We ran HSE06 on r²SCAN+rVV10 geometries on antipolar orthorhombic (Pbca) HfO2 with Sr on 6.25% of the cation sites and W on 6.25% of the cation sites (stress-free, one quasi-random Hf28Sr2W2O64 cell) (remark: not checked against measurements) and found that its highest occupied energy level vs. that of the polar Pca2_1 polymorph, aligned on the anions is 0.08 eV and its lowest unoccupied level relative to that of the polar Pca21 phase, aligned at the anions is -0.14 eV.